Simulation summary

Q: What does r2SCAN give for LaP₃Si in Pna2₁, no. 33?
A: The valence-band separation E_v1 − E_v2 is 0.00 eV.